[PBE+D3] CsKH2F4 [I422, No. 97] (remark: doubtful: the cell and its end members may not have kept one structure): mixing enthalpy with respect to I4/mcm KHF2 and I4/mcm CsHF2 = 26.26 meV per atom